Simulation summary

Within PET-OMAD-S (machine-learned potential), the (11-20) surface of hcp Al (21.5 Å thin film) is found to have a surface energy of 1.09 J/m². In experiments on Al (Fm-3m), the mean surface energy is 1.08 J/m² (at the melting point).